First-principles data

GAM predicts that aluminum gallium nitride (AlGa₅N₆) in R3 has an electron band mass of 0.19 m_e.
r²SCAN+D4 gives potassium indium iodide (K₂InI₅) in C2 an electron band mass of 0.54 m_e.